Task: estimate the PET-MAD-S 1.6 (machine-learned potential) result for TaTiW4Mo2 (P-4m2, tetragonal).
Answer: elastic constant C44 91.97 GPa, Poisson's ratio (Hill average) 0.303, longitudinal speed of sound in a polycrystal 4.673 km/s, transverse speed of sound in a polycrystal 2.482 km/s and elastic Debye temperature 326.8 K

Q: What does PET-MAD-S 1.6 (machine-learned potential) give for CaRuRhAs2 (I-4m2, tetragonal)?
A: The elastic constant C44 is 16.57 GPa, the Poisson's ratio (Hill average) is 0.304, the longitudinal speed of sound in a polycrystal is 3.988 km/s, the transverse speed of sound in a polycrystal is 2.117 km/s and the elastic Debye temperature is 266.2 K.